DFT results

Co$_{2}$Pt$_{3}$NiCuAu (space group P$\bar{1}$)
functional: DFT-HSE06
remark: doubtful: it includes the strain energy of another functional's geometry
mixing energy relative to Co$_{2}$Pt$_{3}$NiCu$_{2}$ and Co$_{2}$Pt$_{3}$NiAu$_{2}$ in the C2/m structure: -3.846 meV per atom